Simulation summary

With r2SCAN+rVV10, we obtain for an unsupported (001) nanosheet comprising 6 cationic layers of orthorhombic Pca21-Hf0.5Zr0.5O2 (after uptake of 2 H2O on each of the two surfaces of a 26 Å² cell, polar axis [001], Hf and Zr occupying alternate planes, face polarity assigned from the original cut) (remark: not checked against measurements; the film left that phase as it relaxed, and what it became depends on the search) an excess stress per surface in the direction of the 5.04 Å cell edge (positive values tensile) of -8.90 N/m, an excess stress per surface transverse to the 5.04 Å cell edge (positive values tensile) of -6.07 N/m and an absolute excess shear stress per surface along the 5.04 Å lattice vector of 0.02 N/m.